rev-vdW-DF2 run on ordered BiSbS1.5Te1.5 (No. 8), neutral Te on the S site (site 3 of 3), 30-atom cell, from the pure elements finished: formation enthalpy = 0.45 eV
PW91 run on Sc3BiO6 (No. 146), neutral Sc on the Bi site, 40-atom cell, from the pure elements (remark: doubtful: it includes the strain energy of another functional's geometry) finished: formation enthalpy = -6.32 eV
r²SCAN run on MgZnO2 (P4/mmm), neutral O vacancy (next to 2 Mg and 4 Zn), 32-atom cell, from the pure elements finished: formation enthalpy = 5.33 eV
PBE+D3(BJ) run on NbW2MoS8 (No. 187), neutral S vacancy (site 2 of 4), 36-atom cell, from the pure elements finished: formation enthalpy = 2.90 eV